Computed values

When Al₁₁NiTi₄ (space group P4mm) is calculated with r2SCAN, the enthalpy of formation is -0.43 eV per atom.
We ran r2SCAN on CeHIrP (space group P4/nmm) and found that its calculated band gap Eg is 0.00 eV.